crystal, space group, functional, remark, formation energy [eV per atom]
CrCoP, Pnma, r²SCAN, doubtful, -0.54
Ti3Ir2CuGaAl2, Amm2, r2SCAN+SOC, -, -0.75